{"compound": "shorted metal-ferroelectric-metal structure of Pca2_1 Hf0.5Zr0.5O2(001) with O-terminated RuO2(100) as top and bottom electrodes", "system": "8 cation planes thick, ordered alloy, rutile RuO2 strained to fit the film, abrupt single-domain model, polarization counted from cubic fluorite, with 1/2 O removed and 1/2 N added for each outermost cation at its top interface, polarized toward the top interface, at the interface that the polarization points away from", "method": "r2SCAN+rVV10", "remark": "not checked against measurements; an electrode reconstructed; the film became distorted at an interface; the film reconstructed here", "interlayer spacing between the last cation layer of the film and the first electrode layer [Å]": 1.69, "intralayer buckling of the electrode's 1st layer [Å]": 0.39, "Bader charge per unit area of the electrode half nearer the interface [e/nm²]": -0.96, "average Bader charge per O atom in the film's outermost O layer [e]": -1.07, "z(outermost O) − z(outermost cations) in the film (z pointing outward) [Å]": 1.49}
{"compound": "short-circuited Mo(110)/Hf0.5Zr0.5O2(001)/Mo(110) capacitor with a polar Pca2_1 film", "system": "8 cation planes thick, ordered alloy, bcc Mo strained to fit the film, single domain, polarization counted from cubic fluorite, with In in place of all the outermost cations and 1/2 O removed for each outermost cation at its top interface, polarized away from the top interface, at the interface that the polarization points away from", "method": "r2SCAN+rVV10", "remark": "not checked against measurements; an interface reacted; the film reconstructed here", "interlayer spacing between the last cation layer of the film and the first electrode layer [Å]": 2.67, "intralayer buckling of the electrode's 1st layer [Å]": 0.22, "Bader charge per unit area of the electrode half nearer the interface [e/nm²]": 4.19, "average Bader charge per O atom in the film's outermost O layer [e]": -1.09, "z(outermost O) − z(outermost cations) in the film (z pointing outward) [Å]": 1.48}
{"compound": "short-circuited Mo(110)/ZrO2(001)/Mo(110) capacitor with a polar Pca2_1 film", "system": "8 cation planes thick, bcc Mo strained to fit the film, abrupt single-domain model, polarization counted from cubic fluorite, with 1/2 N added for each outermost cation at its top interface, polarized toward the top interface, at the interface that the polarization points away from", "method": "r2SCAN+rVV10", "remark": "not checked against measurements", "interlayer spacing between the last cation layer of the film and the first electrode layer [Å]": 2.77, "intralayer buckling of the electrode's 1st layer [Å]": 0.26, "Bader charge per unit area of the electrode half nearer the interface [e/nm²]": 2.95, "average Bader charge per O atom in the film's outermost O layer [e]": -1.25, "z(outermost O) − z(outermost cations) in the film (z pointing outward) [Å]": 1.48}
{"compound": "ferroelectric orthorhombic (Pca2_1) Hf0.5Zr0.5O2(111) sandwiched between short-circuited Rh(111) electrodes", "system": "6 cation planes thick, ordered alloy, fcc Rh strained to fit the film, abrupt single-domain model, polarization counted from cubic fluorite, with 1/2 O removed and 1/2 F added for each outermost cation at its top interface, polarized toward the top interface, at the interface that the polarization points toward", "method": "r2SCAN+rVV10", "remark": "not checked against measurements", "interlayer spacing between the last cation layer of the film and the first electrode layer [Å]": 2.62, "intralayer buckling of the electrode's 1st layer [Å]": 0.21, "Bader charge per unit area of the electrode half nearer the interface [e/nm²]": -2.78, "average Bader charge per F atom in the film's outermost F layer [e]": -0.81, "average Bader charge per O atom in the film's outermost O layer [e]": -1.22, "z(outermost F) − z(outermost cations) in the film (z pointing outward) [Å]": 0.20}